MnCo₂PtNi₄ (space group P4/mmm) by r2SCAN meta-GGA → average DOS within approximately ±0.2 eV of the Fermi level 0.693 states/eV per atom, spin polarisation near the Fermi level -52.29 %, maximum spin magnetic moment on a single atom 3.567 Bohr magnetons, orbital moment m_orb of the most strongly magnetic element 0.012 Bohr magnetons
W2MnRu3 (space group P4/mmm) by PET-OMat-S (machine-learned potential) (remark: not the ground state) → bulk modulus B_0 219 GPa